First-principles data

| crystal | space group | case | method | remark | result |
|---|---|---|---|---|---|
| MoSTe | P3m1 | phosphorus replacing sulfur (PS) (site 1 of 3), 1 in 12 | r2SCAN+D3(BJ) | - | length of lattice vector a 3.356 Å; length of lattice vector c 19.64 Å; doped-site bond distance d_avg, averaged over the 3 nearest neighbours 2.447 Å; relative change in volume per atom -0.774 % |
| SnIn2CaTe4 | P2/m | lead replacing indium (PbIn) (site 2 of 2), 1 in 8 | DFT (r2SCAN) | - | length of lattice vector a 7.753 Å; cell length b 4.441 Å; length of lattice vector c 7.842 Å; doped-site bond distance d_avg, averaged over the 6 nearest neighbours 3.222 Å; relative change in volume per atom 1.016 % |
| Al2La2Ge | Cmcm | - | DFT (r2SCAN) | - | length of lattice vector a 4.164 Å; cell length b 27.00 Å; length of lattice vector c 4.608 Å; ρ 5.184 g/cm3; mean NN distance 2.850 Å; min. internuclear distance 2.568 Å |
| TlOsOCl4 | - | phosphorus replacing oxygen (PO) in a sheet, 1 in 4 | DFT (r2SCAN) | - | length of lattice vector a 3.894 Å; cell length b 7.284 Å; vertical height h between the lowest and highest atoms 3.292 Å; doped-site bond distance d_avg, averaged over the 2 nearest neighbours 2.099 Å; change in the in-plane area per atom 4.843 % |
| Cu2Nb | P6_3/mmc | - | DFT (r2SCAN) | - | length of lattice vector a 4.857 Å; length of lattice vector c 7.958 Å |
| W2VSi6 | I4/mmm | tantalum replacing vanadium (Ta_V), 1 in 4 | DFT (r2SCAN) | - | length of lattice vector a 3.194 Å; length of lattice vector c 23.47 Å; doped-site bond distance d_avg, averaged over the 10 nearest neighbours 2.628 Å; relative change in volume per atom 1.241 % |
| HgO | P3221 | Te substituting for O, 1 in 12 | r2SCAN+D3(BJ) | - | length of lattice vector a 3.698 Å; length of lattice vector c 8.947 Å; doped-site bond distance d_avg, averaged over the 2 nearest neighbours 2.568 Å; relative change in volume per atom 11.56 % |
| Zn2AgAu2Ca | P-3m1 | - | DFT (r2SCAN) | - | length of lattice vector a 4.464 Å; length of lattice vector c 6.649 Å; ρ 9.733 g/cm3; mean NN distance 2.731 Å; min. internuclear distance 2.588 Å |
| kesterite CZTS | - | arsenic replacing copper (AsCu) (site 1 of 2), 1 in 8 | DFT (r2SCAN) | - | length of lattice vector a 5.413 Å; length of lattice vector c 11.15 Å; doped-site bond distance d_avg, averaged over the 4 nearest neighbours 2.530 Å; relative change in volume per atom 2.896 % |
| Al5Ge | Cmmm | - | DFT (r2SCAN) | - | length of lattice vector a 4.065 Å; cell length b 12.18 Å; length of lattice vector c 3.940 Å |
| Al2GaN3 | P4/nmm | - | DFT (r2SCAN) | - | length of lattice vector a 2.898 Å; length of lattice vector c 12.33 Å |
| Ge2STe | Cc | - | DFT-PBEsol | - | length of lattice vector a 8.434 Å; cell length b 7.969 Å; length of lattice vector c 6.899 Å |
| PtBaGe3 | I4mm | copper replacing platinum (CuPt), 1 in 5 | DFT (r2SCAN) | - | length of lattice vector a 4.594 Å; length of lattice vector c 10.23 Å; doped-site bond distance d_avg, averaged over the 5 nearest neighbours 2.543 Å; relative change in volume per atom -0.368 % |
| chalcopyrite-type CuPN2 | - | aluminum replacing phosphorus (AlP), 1 in 8 | DFT (r2SCAN) | - | length of lattice vector a 4.469 Å; length of lattice vector c 7.804 Å; doped-site bond distance d_avg, averaged over the 4 nearest neighbours 1.838 Å; relative change in volume per atom 1.854 % |
| InAg2 | P-62m | aluminum replacing indium (AlIn) (site 1 of 2), 1 in 9 | DFT (r2SCAN) | - | length of lattice vector a 8.078 Å; length of lattice vector c 2.984 Å; doped-site bond distance d_avg, averaged over the 11 nearest neighbours 2.842 Å; relative change in volume per atom -1.472 % |
| Ga2Zn2Y | I4/mmm | lanthanum replacing yttrium (LaY), 11.1% La | DFT (r2SCAN) | doubtful: the k-mesh, or the interpolation on it, may be too coarse | length of lattice vector a 4.120 Å; length of lattice vector c 10.67 Å |